Calculated properties

AgInP2S5Se (P1); HSE06+D3; calculated min. direct gap 2.569 eV; directionally averaged hole effective mass (harmonic mean) 0.953 m₀